Compound  Symmetry  System  Method  Result
MgMnP (magnesium manganese phosphide)  P4/nmm, no. 129  Ag substitutional on Mg (AgMg), 1 in 8  r2SCAN+rVV10  density of states within about 0.4 eV of the Fermi level 0.367 states/eV per atom; spin polarisation near the Fermi level 23.23 %; net spin moment of the cell 18.26 μB; largest spin moment on one atom 2.513 μB
WMo₉Ge₄Si₂  P1, no. 1  -  MS-B86bl  density of states within about 0.4 eV of the Fermi level 0.626 states/eV per atom
Ti-In compound Ti₅In₃  P6₃/mcm, no. 193  Mg substitutional on In (MgIn), 1 in 12  r²SCAN  density of states within about 0.4 eV of the Fermi level 1.156 states/eV per atom
Gd₅Sb₃ (gadolinium antimonide)  P6₃/mcm, no. 193  neutral Sb self-interstitial (Sbᵢ), 32-atom cell  PBEsol  density of states within about 0.4 eV of the Fermi level 1.914 states/eV per atom; spin polarisation near the Fermi level -70.97 %; largest spin moment on one atom 7.312 μB